Relaxed structures from a DFT study of these cases:
- an O vacancy with added H near the interface of Al2O3 on In-terminated InP(001)
- an O vacancy near the interface of Al2O3 on In-terminated InP(001)

They can include metastable forms and reference structures, such as a clean host or a free molecule. Learned potentials proposed many of the starting structures, and made any amorphous part.

A periodic cell (Al58H3In56O97P48, charge +3), relaxed in HSE06:
262
Lattice="11.8136 0 0 0 11.8136 0 0.3338 0.4991 31.6408" pbc="T T T"
In 0.53 0.087 0.115
O 7.889 10.715 0.111
In 8.966 3.103 0.207
In 11.475 6.346 0.209
In 2.772 3.349 0.312
In 6.108 11.753 0.483
In 2.968 9.017 0.913
In 8.937 9.173 1.024
P 4.568 4.737 1.565
P 7.437 1.722 1.698
P 10.311 4.646 1.722
P 1.565 1.678 1.826
P 1.39 7.389 1.84
P 7.31 7.425 1.796
P 10.675 10.731 1.888
P 4.549 10.545 2.026
In 8.994 0.267 3.237
In 5.924 3.215 3.159
In 11.835 3.153 3.208
In 3.077 6.03 3.239
In 8.848 6.037 3.296
In 2.991 0.263 3.389
In 5.974 8.928 3.402
In 0.09 9.063 3.351
P 4.566 1.705 4.737
P 1.573 4.559 4.694
P 10.392 7.521 4.723
P 7.526 10.504 4.687
P 10.403 1.716 4.77
P 7.404 4.563 4.761
P 4.443 7.509 4.811
P 1.589 10.5 4.816
In 6.024 0.153 6.183
In 11.869 0.173 6.219
In 3.033 3.11 6.223
In 0.094 6.049 6.181
In 8.951 9.016 6.214
In 8.908 3.129 6.255
In 5.968 6.044 6.256
In 3.028 9.023 6.301
P 1.572 1.613 7.692
P 7.47 1.608 7.714
P 4.503 4.561 7.721
P 10.433 4.585 7.693
P 1.543 7.51 7.711
P 7.469 7.537 7.692
P 4.55 10.502 7.702
P 10.418 10.48 7.699
In 5.988 3.082 9.18
In 11.895 3.073 9.156
In 3.03 6.037 9.175
In 8.956 6.06 9.161
In 5.998 9.002 9.178
In 11.874 8.983 9.172
In 8.946 11.941 9.183
In 3.045 11.95 9.175
P 1.56 4.544 10.64
P 7.488 4.566 10.641
P 1.546 10.46 10.638
P 4.528 1.601 10.669
P 10.447 1.584 10.661
P 4.535 7.488 10.651
P 10.433 7.493 10.682
P 7.476 10.46 10.669
In 3.038 3.083 12.099
In 8.974 3.088 12.091
In 6.028 6.029 12.134
In 11.895 5.967 12.133
In 3.004 8.943 12.061
In 8.94 8.969 12.126
In 6.023 11.954 12.138
In 11.891 11.895 12.156
P 4.475 10.427 13.509
P 1.553 1.635 13.597
P 7.552 1.619 13.608
P 4.552 4.51 13.611
P 1.583 7.436 13.597
P 10.389 10.414 13.644
P 10.446 4.487 13.661
P 7.516 7.475 13.652
In 3.044 11.933 14.949
In 3.098 5.999 15.05
In 11.819 8.809 15.029
In 5.985 9.03 14.971
In 6.062 3.061 15.065
In 8.985 5.956 15.126
In 8.995 11.972 15.144
In 11.824 2.931 15.163
P 1.493 10.421 16.314
P 4.748 1.322 16.49
P 4.672 7.431 16.515
P 7.252 10.65 16.457
P 1.577 4.497 16.574
P 7.505 4.505 16.684
P 10.492 7.315 16.723
P 10.576 1.395 16.784
In 3.301 2.991 17.482
In 8.837 9.056 17.505
In 3.065 8.943 17.613
In 6.46 6.399 18.032
In 8.989 2.926 18.063
In 11.783 11.037 18.243
In 0.495 5.994 18.316
O 1.476 7.788 18.399
O 9.756 10.682 18.544
In 6.188 12.098 18.521
O 7.369 8.123 18.734
O 7.738 1.604 19.204
O 2.377 10.145 19.242
O 4.269 3.236 19.282
H 9.836 3.775 19.33
H 11.363 1.652 19.539
O 3.273 5.953 19.757
Al 1.229 8.767 19.826
O 4.916 9.516 19.771
O 7.328 10.775 19.849
O 4.375 0.501 19.863
Al 6.596 9.18 19.946
Al 4.49 4.793 20.037
O 5.98 5.793 20.037
O 0.434 4.618 20.129
O 11.717 9.874 20.111
Al 9.064 10.938 20.121
O 0.244 1.472 20.191
Al 3.714 10.687 20.267
O 11.774 7.355 20.596
Al 4.245 2.112 20.793
Al 7.817 1.767 20.969
Al 0.752 3.079 20.952
O 9.567 0.57 21.15
O 2.316 8.34 21.145
O 6.063 2.298 21.23
Al 3.055 6.804 21.226
O 9.315 9.607 21.247
O 2.46 2.988 21.375
Al 0.298 5.841 21.418
Al 10.88 8.711 21.441
O 6.948 8.256 21.453
Al 6.037 6.744 21.581
O 8.268 3.368 21.748
O 4.623 4.149 21.687
Al 11.28 0.948 21.906
O 3.014 10.694 21.965
O 11.127 2.749 22.174
Al 6.46 3.886 22.232
O 1.977 5.726 22.192
O 7.393 0.555 22.275
O 10.747 5.337 22.349
O 4.433 6.949 22.284
O 4.167 1.164 22.45
Al 9.757 3.899 22.579
Al 8.36 8.697 22.558
Al 2.084 9.293 22.603
O 1.157 1.023 22.696
Al 3.018 4.217 22.657
O 6.741 5.629 22.743
O 9.851 7.721 22.68
O 0.282 9.247 22.674
Al 5.855 1.233 22.873
Al 8.932 11.777 23.016
Al 2.745 12.057 23.086
O 10.755 11.6 23.2
O 6.327 2.859 23.692
O 8.422 10.202 23.688
Al 10.135 6.343 23.825
O 1.606 3.78 23.868
O 2.788 8.254 23.857
O 4.12 4.867 23.999
Al 11.713 10.351 23.987
O 9.031 1.494 24.086
Al 1.281 2.078 24.148
O 9.206 4.716 24.124
O 7.603 7.893 24.051
Al 3.744 6.725 24.157
O 1.732 10.562 24.225
Al 6.702 6.453 24.4
O 11.831 6.453 24.516
O 6.255 0.557 24.612
O 2.787 1.242 24.648
Al 7.387 1.897 24.72
Al 1.189 5.201 24.927
O 5.198 7.214 25.02
Al 7.875 9.287 25.119
O 11.921 1.536 25.34
Al 2.361 9.226 25.259
Al 5.139 4.388 25.351
O 6.846 4.967 25.365
O 10.95 9.557 25.36
Al 10.121 1.737 25.508
O 2.583 6.098 25.478
O 9.635 7.13 25.46
O 6.229 9.772 25.591
Al 8.571 4.232 25.807
Al 11.468 7.743 25.799
O 10.284 3.436 26.061
Al 6.041 11.432 26.102
Al 3.67 1.441 26.177
O 7.945 2.562 26.189
O 4.71 2.89 26.163
O 1.24 8.432 26.339
O 3.623 9.156 26.415
O 1.089 4.361 26.5
Al 5.303 8.488 26.509
O 9.595 12.224 26.552
O 8.629 9.585 26.7
O 4.535 11.889 26.807
O 4.582 5.267 26.913
Al 10.263 10.46 26.854
Al 0.705 1.048 26.982
Al 9.451 6.629 27.148
O 6.742 7.428 27.115
Al 2.688 5.192 27.171
O 11.219 6.647 27.229
O 12.033 11.232 27.163
O 2.327 1.541 27.332
Al 11.477 3.704 27.334
O 8.72 5.071 27.39
O 6.892 12.179 27.476
Al 8.368 1.312 27.722
Al 2.558 8.215 27.657
Al 4.845 3.669 27.911
O 11.462 2.038 28.004
Al 5.704 6.29 28.086
O 4.319 7.609 28.104
Al 7.707 8.772 28.107
O 2.014 6.543 28.155
O 6.022 9.533 28.256
O 3.119 3.875 28.361
O 10.777 9.523 28.401
O 6.249 4.622 28.549
O 8.952 7.48 28.549
Al 0.362 6.234 28.625
Al 5.339 12.24 28.608
O 4.87 2.129 28.69
Al 0.393 10.452 28.738
O 8.588 2.724 28.76
O 1.968 9.592 28.801
Al 7.962 4.313 28.895
O 11.735 4.526 28.886
Al 3.037 2.026 29.011
O 9.191 12.183 29.124
O 3.645 12.009 29.345
Al 5.174 8.522 29.411
Al 10.656 1.298 29.463
Al 10.014 8.429 29.648
O 8.382 9.53 29.593
O 6.06 7.053 29.812
O 11.552 7.239 29.836
Al 3.009 10.532 29.925
O 11.809 11.779 29.87
Al 8.047 11.172 30.014
O 6.401 11.896 30.037
O 1.671 2.211 30.128
Al 0.553 3.566 30.285
O 4.158 9.325 30.537
O 8.139 4.883 30.599
O 10.873 2.572 30.732
H 4.158 3.043 30.812
O 1.3 4.796 31.273
O 10.258 8.436 31.401
O 2.126 10.802 31.399
In 6.767 6.239 31.606

A periodic cell (Al58H3In56O97P48, charge +1), relaxed in HSE06:
262
Lattice="11.8136 0 0 0 11.8136 0 0.3338 0.4991 31.6408" pbc="T T T"
In 6.461 5.732 0.021
In 0.532 0.139 0.09
O 7.887 10.82 0.117
In 8.999 3.076 0.17
In 2.772 3.33 0.239
In 11.494 6.339 0.193
In 6.086 0.034 0.435
In 8.934 9.233 0.94
In 2.949 9.102 0.993
P 4.533 4.761 1.555
P 7.425 1.781 1.7
P 10.302 4.666 1.705
P 1.555 1.729 1.823
P 1.369 7.434 1.847
P 7.324 7.492 1.787
P 10.653 10.788 1.872
P 4.559 10.649 2.041
In 5.906 3.275 3.14
In 8.971 0.318 3.206
In 11.831 3.21 3.185
In 3.067 6.081 3.213
In 8.855 6.099 3.263
In 0.054 9.121 3.322
In 2.983 0.342 3.382
In 5.978 9.001 3.37
P 4.54 1.794 4.738
P 10.37 1.793 4.739
P 1.544 4.639 4.681
P 7.381 4.647 4.731
P 10.364 7.595 4.714
P 7.5 10.586 4.68
P 4.419 7.596 4.773
P 1.557 10.576 4.784
In 5.994 0.239 6.161
In 11.839 0.263 6.17
In 3.001 3.202 6.203
In 8.88 3.216 6.215
In 0.07 6.136 6.159
In 5.941 6.136 6.208
In 8.923 9.102 6.187
In 3.001 9.111 6.258
P 1.515 1.716 7.657
P 7.43 1.714 7.682
P 4.464 4.675 7.683
P 10.385 4.689 7.661
P 1.504 7.622 7.679
P 7.422 7.639 7.654
P 4.502 10.602 7.673
P 10.383 10.59 7.656
In 2.988 0.248 9.13
In 8.911 0.237 9.136
In 5.948 3.201 9.135
In 11.843 3.183 9.122
In 2.994 6.155 9.133
In 8.908 6.173 9.12
In 5.951 9.102 9.139
In 11.838 9.111 9.131
P 4.455 1.738 10.599
P 10.376 1.712 10.624
P 1.497 4.683 10.58
P 7.425 4.703 10.598
P 4.482 7.607 10.615
P 10.369 7.643 10.62
P 1.49 10.591 10.611
P 7.435 10.572 10.607
In 5.957 0.262 12.027
In 2.984 3.24 12.041
In 2.955 9.073 12.026
In 11.827 0.227 12.119
In 8.902 3.227 12.051
In 11.842 6.138 12.056
In 5.969 6.156 12.115
In 8.873 9.089 12.096
P 4.459 10.556 13.425
P 1.488 1.8 13.518
P 7.367 1.808 13.504
P 1.527 7.574 13.545
P 4.468 4.664 13.568
P 10.363 4.695 13.558
P 7.451 7.608 13.634
P 10.317 10.557 13.604
In 3.082 0.335 14.818
In 8.802 0.333 14.95
In 11.885 3.297 15.031
In 3.022 6.131 15.044
In 11.738 8.909 14.986
In 5.919 9.169 14.957
In 5.841 3.14 15.091
In 8.906 6.075 15.128
P 1.509 10.594 16.106
P 10.297 1.846 16.428
P 7.237 10.779 16.425
P 4.604 1.409 16.511
P 4.579 7.613 16.497
P 7.373 4.594 16.604
P 1.55 4.723 16.6
P 10.415 7.461 16.685
In 11.535 11.736 17.357
In 2.931 9.123 17.55
In 3.021 2.935 17.631
In 8.832 9.254 17.566
In 6.372 6.481 17.97
In 8.813 3.081 18.131
In 0.383 6.256 18.373
O 1.346 8.075 18.434
O 10.171 10.696 18.431
O 7.413 8.102 18.664
In 6.348 11.888 18.655
H 1.538 2.226 18.829
O 7.89 1.489 19.154
O 4.375 3.268 19.164
H 9.708 4.101 19.202
O 2.535 10.27 19.293
O 3.314 5.962 19.675
O 7.907 10.558 19.653
O 4.52 0.561 19.801
Al 1.248 9.117 19.847
O 5.284 9.838 19.825
O 0.566 4.673 19.904
O 6.007 5.796 19.945
Al 4.535 4.791 19.982
Al 6.886 9.165 19.998
Al 9.749 10.642 20.179
Al 1.084 3.026 20.274
Al 3.889 10.778 20.323
O 11.598 9.855 20.434
O 11.677 7.141 20.611
Al 4.439 2.175 20.727
Al 8.046 1.447 20.941
O 11.436 2.368 20.999
O 6.289 2.159 21.124
Al 3.026 6.811 21.134
O 2.257 8.363 21.121
O 9.741 0.36 21.234
O 2.555 2.916 21.222
Al 0.354 5.649 21.36
O 7.022 8.124 21.445
O 9.386 9.363 21.357
O 4.731 3.97 21.568
Al 6.103 6.618 21.551
Al 10.955 8.488 21.592
O 8.582 3.049 21.672
O 3.118 10.655 22.006
Al 10.282 3.309 22.096
Al 6.666 3.646 22.129
O 2.022 5.655 22.103
Al 11.298 0.909 22.186
O 4.459 6.837 22.153
O 7.429 12.023 22.152
O 4.296 1.146 22.347
O 10.893 4.94 22.38
Al 3.027 4.086 22.574
O 6.886 5.387 22.554
Al 8.397 8.485 22.631
O 1.225 0.881 22.657
O 9.878 7.437 22.703
Al 2.131 9.254 22.672
Al 5.99 1.056 22.802
O 0.327 9.006 22.861
Al 2.874 12.117 23.03
Al 8.926 11.492 23.099
O 10.917 2.268 23.41
O 10.79 11.426 23.358
O 6.509 2.648 23.569
Al 10.217 6.054 23.699
O 1.592 3.723 23.776
O 2.893 8.112 23.81
O 8.534 9.908 23.789
O 4.109 4.732 23.859
Al 3.783 6.549 23.978
O 7.583 7.658 24.034
Al 1.167 2.031 24.074
Al 11.792 10.215 24.108
O 8.809 1.098 24.202
Al 7.212 5.971 24.247
O 1.808 10.354 24.301
O 8.906 5.162 24.438
O 6.159 0.395 24.565
O 2.817 1.252 24.567
O 11.703 6.337 24.629
Al 7.293 1.728 24.827
Al 1.164 5.097 24.894
O 5.28 6.793 24.878
Al 10.251 1.643 25.168
Al 8.181 8.914 25.274
Al 2.417 8.967 25.285
O 12.049 1.444 25.434
Al 4.994 4.61 25.4
O 6.75 4.743 25.424
O 2.603 5.94 25.396
O 10.973 9.551 25.495
O 6.36 9.546 25.563
O 9.446 7.55 25.743
Al 8.483 4.129 25.919
Al 11.367 7.753 25.905
O 10.195 3.329 25.987
Al 3.71 1.419 26.11
O 4.597 2.995 26.131
Al 5.411 8.144 26.052
Al 6.081 11.219 26.06
O 7.813 2.495 26.257
O 1.25 8.308 26.395
O 3.743 8.733 26.389
O 9.722 0.469 26.53
O 1.034 4.27 26.467
O 4.572 11.813 26.729
O 8.578 9.706 26.875
Al 10.248 10.517 26.938
Al 0.741 0.986 27.035
O 4.485 5.34 27.037
Al 2.611 5.084 27.173
O 11.094 6.542 27.231
O 2.385 1.449 27.316
Al 11.399 3.607 27.268
Al 9.33 6.644 27.253
O 6.554 7.451 27.255
O 12.062 11.184 27.261
O 6.933 12.083 27.4
O 8.644 5.051 27.451
Al 8.409 1.295 27.624
Al 2.602 8.083 27.777
Al 4.814 3.653 27.898
O 11.521 2.008 28.06
O 1.921 6.425 28.127
Al 7.648 8.862 28.246
Al 5.549 6.336 28.294
O 3.077 3.793 28.382
O 10.805 9.453 28.45
Al 5.39 12.159 28.536
O 4.886 2.067 28.596
Al 12.087 6.144 28.598
O 4.149 7.542 28.575
O 6.077 9.694 28.604
O 6.155 4.636 28.655
O 8.843 7.487 28.659
O 8.551 2.691 28.768
O 11.676 4.44 28.84
Al 0.414 10.381 28.798
Al 7.879 4.267 28.931
O 2.004 9.533 28.862
Al 3.071 1.933 28.957
O 9.212 12.143 29.063
O 3.695 11.953 29.331
Al 10.663 1.238 29.445
Al 5.179 8.569 29.575
Al 9.998 8.417 29.69
O 8.462 9.554 29.741
O 11.478 7.136 29.834
O 6.131 7.112 29.942
O 11.796 11.727 29.917
Al 3.034 10.514 29.971
Al 8.042 11.213 30.005
O 6.45 12.038 30.022
O 1.73 2.15 30.141
Al 0.573 3.498 30.2
O 8.118 4.845 30.635
O 10.903 2.507 30.739
O 4.184 9.392 30.717
H 4.26 3.013 30.852
O 1.296 4.74 31.209
O 10.349 8.455 31.44
O 2.125 10.849 31.426

A periodic cell (Al58H3In56O97P48, charge +1), relaxed in HSE06:
262
Lattice="11.8136 0 0 0 11.8136 0 0.3338 0.4991 31.6408" pbc="T T T"
In 6.44 5.756 -0.003
In 0.526 0.146 0.075
In 8.977 3.095 0.149
O 7.89 10.82 0.112
In 2.757 3.348 0.232
In 11.487 6.34 0.159
In 6.087 0.02 0.452
In 8.929 9.226 0.937
In 2.942 9.086 0.958
P 4.542 4.747 1.551
P 7.438 1.769 1.696
P 10.307 4.658 1.688
P 1.566 1.715 1.808
P 1.375 7.411 1.825
P 7.328 7.474 1.784
P 10.665 10.766 1.862
P 4.557 10.611 2.034
In 5.914 3.252 3.139
In 8.983 0.291 3.203
In 11.829 3.182 3.175
In 3.069 6.056 3.208
In 8.859 6.069 3.259
In 0.062 9.088 3.313
In 2.984 0.309 3.376
In 5.976 8.967 3.374
P 4.559 1.745 4.73
P 10.396 1.743 4.743
P 1.562 4.589 4.672
P 7.402 4.602 4.735
P 10.384 7.548 4.708
P 7.521 10.538 4.673
P 4.437 7.543 4.78
P 1.574 10.526 4.783
In 6.013 0.181 6.158
In 11.857 0.199 6.187
In 3.016 3.143 6.202
In 8.898 3.156 6.221
In 0.086 6.075 6.156
In 5.958 6.076 6.224
In 8.938 9.043 6.189
In 3.015 9.051 6.264
P 1.554 1.64 7.666
P 7.46 1.636 7.686
P 4.493 4.593 7.694
P 10.422 4.611 7.664
P 1.534 7.537 7.683
P 7.456 7.565 7.668
P 4.537 10.527 7.672
P 10.407 10.507 7.672
In 3.033 0.164 9.143
In 5.973 3.106 9.15
In 11.872 3.095 9.133
In 8.944 6.083 9.132
In 11.861 9.007 9.142
In 8.931 0.151 9.156
In 3.016 6.061 9.15
In 5.982 9.027 9.151
P 4.516 1.622 10.635
P 10.419 1.609 10.636
P 1.544 4.563 10.606
P 7.477 4.586 10.603
P 4.522 7.511 10.619
P 10.419 7.516 10.649
P 1.531 10.487 10.598
P 7.46 10.483 10.64
In 2.986 8.97 12.024
In 3.02 3.1 12.073
In 8.933 3.099 12.08
In 6.017 6.044 12.1
In 11.878 5.986 12.103
In 8.924 8.989 12.098
In 11.877 11.921 12.121
In 6.009 11.977 12.117
P 1.573 7.461 13.544
P 4.457 10.446 13.47
P 1.542 1.64 13.557
P 7.496 1.65 13.603
P 4.548 4.524 13.556
P 10.429 4.496 13.615
P 7.502 7.49 13.614
P 10.371 10.448 13.601
In 5.969 9.052 14.936
In 3.04 11.952 14.936
In 3.106 6.02 14.99
In 11.806 8.839 14.974
In 5.955 3.047 15.1
In 11.837 2.967 15.131
In 8.946 5.934 15.088
In 8.987 12.018 15.113
P 1.492 10.414 16.284
P 7.242 10.68 16.404
P 4.63 1.347 16.528
P 1.619 4.53 16.452
P 4.67 7.449 16.467
P 7.488 4.464 16.632
P 10.452 7.351 16.634
P 10.586 1.411 16.744
In 8.798 9.074 17.476
In 3.082 8.957 17.605
In 3.024 2.842 17.667
In 6.45 6.361 17.97
In 9.019 2.913 18.078
In 0.478 6.051 18.109
In 11.749 11.028 18.186
O 1.486 7.806 18.381
O 9.756 10.642 18.53
In 6.223 12.076 18.508
O 7.355 8.089 18.664
H 1.524 2.263 18.864
O 7.855 1.494 19.168
O 4.377 3.195 19.194
H 9.755 4.045 19.171
O 2.408 10.149 19.229
O 3.358 5.91 19.667
O 4.443 0.467 19.827
Al 1.243 8.775 19.818
O 4.932 9.476 19.759
O 7.374 10.695 19.784
O 0.539 4.762 19.863
Al 6.611 9.121 19.922
Al 4.561 4.737 19.979
O 6.038 5.74 19.961
O 11.731 9.883 20.083
Al 9.106 10.874 20.143
Al 1.04 3.106 20.275
Al 3.754 10.67 20.262
O 11.784 7.352 20.608
Al 4.361 2.12 20.75
Al 7.93 1.563 20.964
O 11.373 2.467 20.989
O 6.201 2.195 21.136
Al 3.083 6.775 21.117
O 2.345 8.326 21.122
O 9.59 0.482 21.205
O 2.509 2.948 21.222
O 9.325 9.524 21.244
Al 0.338 5.783 21.298
O 6.976 8.164 21.4
Al 10.903 8.687 21.446
Al 6.096 6.636 21.538
O 4.684 3.998 21.598
O 8.484 3.159 21.673
O 3.044 10.686 21.959
Al 10.197 3.439 22.069
Al 6.582 3.705 22.143
O 1.998 5.681 22.066
Al 11.215 1.038 22.178
O 4.468 6.842 22.173
O 7.362 12.116 22.201
O 10.84 5.079 22.293
O 4.22 1.16 22.373
Al 2.998 4.131 22.566
O 6.855 5.433 22.571
O 9.873 7.594 22.599
Al 8.355 8.588 22.557
Al 2.111 9.279 22.606
O 1.154 0.948 22.669
O 0.292 9.236 22.678
Al 5.908 1.102 22.846
Al 2.79 12.103 23.037
Al 8.853 11.609 23.128
O 10.712 11.544 23.326
O 10.802 2.381 23.383
O 6.417 2.71 23.589
Al 10.177 6.204 23.634
O 8.504 9.99 23.739
O 1.564 3.783 23.77
O 2.842 8.16 23.787
O 4.076 4.774 23.877
Al 3.776 6.605 23.988
O 7.598 7.735 23.98
Al 11.767 10.338 24.028
Al 1.187 2.091 24.084
O 8.736 1.189 24.237
Al 7.168 6.066 24.24
O 1.792 10.434 24.251
O 8.899 5.276 24.413
O 6.096 0.465 24.604
O 2.787 1.272 24.575
O 11.685 6.442 24.56
O 5.295 6.892 24.838
Al 7.217 1.814 24.862
Al 1.129 5.181 24.865
Al 10.211 1.736 25.146
Al 2.399 9.047 25.247
Al 8.176 8.987 25.226
O 12.012 1.524 25.404
Al 5.002 4.573 25.369
O 6.743 4.8 25.395
O 2.57 6.019 25.375
O 10.976 9.635 25.417
O 6.362 9.609 25.542
O 9.451 7.633 25.701
Al 8.477 4.211 25.887
Al 11.363 7.835 25.864
O 10.174 3.408 25.97
Al 5.405 8.214 26.036
Al 3.701 1.424 26.11
O 4.62 2.982 26.117
Al 6.071 11.264 26.083
O 7.789 2.585 26.272
O 3.732 8.808 26.343
O 1.008 4.341 26.436
O 1.237 8.389 26.364
O 9.714 0.543 26.516
O 8.58 9.777 26.83
O 4.555 11.829 26.76
Al 10.249 10.586 26.893
Al 0.719 1.053 27.004
O 4.483 5.357 26.976
Al 2.603 5.14 27.132
Al 11.382 3.673 27.25
O 11.097 6.603 27.18
Al 9.332 6.708 27.205
O 6.566 7.497 27.214
O 12.053 11.244 27.219
O 2.369 1.487 27.304
O 8.638 5.121 27.425
O 6.924 12.154 27.4
Al 8.405 1.362 27.618
Al 2.599 8.141 27.731
Al 4.805 3.689 27.879
O 11.511 2.071 28.037
O 1.922 6.484 28.088
Al 5.558 6.373 28.241
Al 7.661 8.921 28.207
O 3.064 3.84 28.338
O 10.807 9.504 28.404
O 4.161 7.586 28.5
O 4.872 2.114 28.599
O 6.153 4.676 28.613
Al 12.086 6.204 28.554
O 8.852 7.546 28.615
O 6.079 9.732 28.562
Al 5.381 12.208 28.55
O 8.57 2.753 28.76
O 11.671 4.503 28.82
O 2.006 9.586 28.819
Al 0.416 10.432 28.752
Al 3.055 1.98 28.948
Al 7.881 4.323 28.904
O 9.206 12.202 29.057
O 3.684 12.003 29.342
Al 10.663 1.291 29.424
Al 5.181 8.601 29.528
Al 10.005 8.465 29.655
O 8.47 9.605 29.7
O 11.494 7.194 29.798
O 6.117 7.137 29.908
O 11.801 11.773 29.881
Al 3.028 10.548 29.951
Al 8.051 11.257 29.998
O 6.449 12.065 30.026
O 1.714 2.2 30.122
Al 0.56 3.548 30.181
O 8.105 4.881 30.616
O 10.896 2.553 30.719
O 4.178 9.411 30.673
H 4.229 3.073 30.8
O 1.285 4.781 31.201
O 10.327 8.46 31.411
O 2.112 10.848 31.408
